compound; symmetry; case; method; density of electronic states g(E) within roughly 0.4 eV on either side of the Fermi level [states/eV per atom]
ZrTi6N7; No. 139; Cl_N (site 1 of 4), 14.3% Cl; r2SCAN meta-GGA; 0.436